DFT (r2SCAN) gives TaNiGe [F-43m] a total magnetic moment per atom of 0.00 μB/atom. DFT (r2SCAN) gives Sc6Cu17Al7 [Fm-3m] a total magnetic moment per atom of 0.00 μB/atom. hybrid DFT (HSE06) gives GaAl3As2P2 [C2] a total magnetic moment per atom of 0.00 μB/atom. hybrid DFT (HSE06) predicts that CuGaAlO2(PO4) [Cc] has a total magnetic moment per atom of 0.00 μB/atom. DFT (r2SCAN) gives Cs3RbRa4Bi4Te4O24 [P-42m] a total magnetic moment per atom of 0.00 μB/atom. r²SCAN+rVV10 predicts that GaAl2Se3 [P-31m] has a total magnetic moment per atom of 0.00 μB/atom. DFT (r2SCAN) gives BaNb2O6 (barium metaniobate) [Pbam] a total magnetic moment per atom of 0.00 μB/atom. DFT (r2SCAN) predicts that Ti2MnCu2Cd2 [I4/mmm] (remark: the magnetic order is undecided) has a total magnetic moment per atom of 0.00 μB/atom. DFT (r2SCAN) gives PtAlSi [F-43m] a total magnetic moment per atom of 0.00 μB/atom. r²SCAN+D4 predicts that TaSe2 (tantalum diselenide) [Pmma] has a total magnetic moment per atom of 0.00 μB/atom. DFT (r2SCAN) predicts that Ni4ZnAl2Ge [I4/mmm] has a total magnetic moment per atom of 0.00 μB/atom. DFT (r2SCAN) predicts that Ni4GaP [Pmc21] has a total magnetic moment per atom of 0.00 μB/atom. DFT (r2SCAN) gives CsLuAu2Sb2 [P63/mmc] a total magnetic moment per atom of 0.00 μB/atom. DFT (r2SCAN) predicts that hcp aluminum has a total magnetic moment per atom of 0.00 μB/atom. DFT (r2SCAN) gives Y2ScN3 [P-3m1] a total magnetic moment per atom of 0.00 μB/atom. DFT-PBEsol predicts that ZrSiO4 (zirconium silicate) [Ia-3d] has a total magnetic moment per atom of 0.00 μB/atom. hybrid DFT (HSE06) predicts that GaAlO3 [Pna21] has a total magnetic moment per atom of 0.00 μB/atom. r²SCAN+U+rVV10 predicts that MnCrZrO7 [P-3] (remark: the magnetic order is undecided) has a total magnetic moment per atom of 0.30 μB/atom. DFT (r2SCAN) predicts that CoFeN2 [P-4m2] has a total magnetic moment per atom of 0.26 μB/atom. r²SCAN+U predicts that Ti3O4 [P1] has a total magnetic moment per atom of 0.00 μB/atom. r²SCAN+rVV10 predicts that CsRbKSnBS5 [P-1] has a total magnetic moment per atom of 0.00 μB/atom. DFT (r2SCAN) predicts that LiSr2Mg2AlN4 [P21/m] has a total magnetic moment per atom of 0.00 μB/atom. DFT (r2SCAN) gives TaOsIr2 [Cmcm] a total magnetic moment per atom of 0.00 μB/atom. DFT (r2SCAN) gives TlYCdS3 [Cmcm] a total magnetic moment per atom of 0.00 μB/atom.